Computed values

Compound, Space group, System, Method, Result
Sc5InAlN7, R3m, -, PET-OMat-S+D3(BJ) (machine-learned potential), lowest optical phonon at the zone centre (negative if imaginary) 81.27 cm⁻¹; mean lattice thermal conductivity at 300 K 10.86 W/(m K); lattice thermal conductivity across the c axis at 300 K 13.16 W/(m K); lattice thermal conductivity along the c axis at 300 K 6.269 W/(m K); mean lattice thermal conductivity at 300 K with a single isotope of each element 10.87 W/(m K)
BaPdInSi2, "I4mm, tetragonal", -, SevenNet-l3i5 (machine-learned potential), lowest optical phonon at the zone centre (negative if imaginary) 50.09 cm⁻¹
Ti2Mn2Ru, "R-3m, rhombohedral", -, DFT (PBEsol), lowest optical phonon at the zone centre (negative if imaginary) 99.65 cm⁻¹
tetragonal barium molybdate(VI), -, +0.8% [100] uniaxial strain, DFT (r2SCAN), lowest optical phonon at the zone centre (negative if imaginary) 77.43 cm⁻¹; mean electronic relative permittivity 3.373; long-wavelength refractive index (mean over directions) 1.837